DFT results

crystal & space group & case & functional & result \\
\hline
CdMgZnSSe2 & Cc & -1.5% uniaxial strain along [010] & MACE-MPA-0 (machine-learned potential) & strain-induced change in total energy 0.950 meV per atom; axial stress under uniaxial loading (tensile positive) -0.799 GPa \\
monoclinic Cs₂RbGaF₆ & C2/m & - & PET-MAD-S 1.6+D3(BJ) (machine-learned potential) & modulus of rigidity (Hill average) 17.50 GPa; aggregate Young's modulus Y (VRH) 46.01 GPa; maximum phonon frequency at Γ (simulation cell) 532.1 cm^-1; mixing energy relative to Rb₃GaF₆ and Cs₃GaF₆ in the P1̄ structure -31.80 meV per atom; Hill-averaged Poisson ratio 0.315; longitudinal sound velocity vl (polycrystalline) 3.709 km/s \\